We ran r²SCAN+rVV10 shifted to the HSE06 gap on C7H5N3OS (P21/c) and found that its refractive index at 589 nm (at 50° from a) is 1.56, its refractive index at 589 nm (along b) is 2.00 and its refractive index at 589 nm (at 39° from c) is 2.32. We ran r2SCAN on CaMgAg6 (Pmm2) and found that its states at the Fermi level per eV per atom of its element (Ca 3d) is 0.45 and its states at the Fermi level per eV per atom of its element (Ag 4d) is 0.030.